Calculated properties

When a thin (10-10)-oriented layer of Nb2IrAl3 (around 9 Å in thickness, indices relative to the ordered structure's axes, outermost Al exchanged for Ga) is calculated with PBEsol, the average DOS within approximately ±0.2 eV of the Fermi level is 0.515 states/eV per atom.
When KNi2Sb2P2 [Immm] is calculated with LDA, the average DOS within approximately ±0.2 eV of the Fermi level is 0.425 states/eV per atom.
When the Mg2YIn3(100) surface [Cmmm] (slab thickness = 9.0 Å) is calculated with MS0, the average DOS within approximately ±0.2 eV of the Fermi level is 0.605 states/eV per atom.
When the (11-20) surface of BaAuSn [P-6m2] (9.8 Å film) is calculated with HSE06, the average DOS within approximately ±0.2 eV of the Fermi level is 0.430 states/eV per atom.
We ran HSE06 on Nb4Ru5Zn [P4/mmm] and found that its average DOS within approximately ±0.2 eV of the Fermi level is 0.630 states/eV per atom.
When the RuRhAl2(110) surface [Fm-3m] (slab thickness = 10.5 Å) is calculated with LDA (remark: doubtful), the average DOS within approximately ±0.2 eV of the Fermi level is 0.488 states/eV per atom.
When the ScRu2P2(100) surface [I4/mmm] (slab thickness = 4.0 Å) is calculated with r²SCAN, the average DOS within approximately ±0.2 eV of the Fermi level is 0.781 states/eV per atom.
We ran HSE06 on the ScNb2B4(010) surface [Immm] (slab thickness = 8.4 Å) and found that its average DOS within approximately ±0.2 eV of the Fermi level is 0.458 states/eV per atom.
We ran PBEsol on the LaHfGe3(11-20) surface [P63/mmc] (slab thickness = 12.8 Å) and found that its average DOS within approximately ±0.2 eV of the Fermi level is 0.325 states/eV per atom.
When ThSb [Pm-3m] is calculated with LDA, the average DOS within approximately ±0.2 eV of the Fermi level is 1.007 states/eV per atom and the mean magnitude of the group velocity on the Fermi surface is 4.028 10⁵ m/s.
We ran HSE12s on the Sr2Pd4As3(100) surface [I-4m2] (slab thickness = 8.5 Å) (remark: doubtful) and found that its average DOS within approximately ±0.2 eV of the Fermi level is 0.375 states/eV per atom.
We ran HISS on the PtNi6Zn2(100) surface [C2/m] (slab thickness = 3.8 Å) and found that its average DOS within approximately ±0.2 eV of the Fermi level is 0.191 states/eV per atom, its spin polarization around the Fermi energy is 2.83 % and its largest local spin magnetic moment μ_spin is 1.020 Bohr magnetons.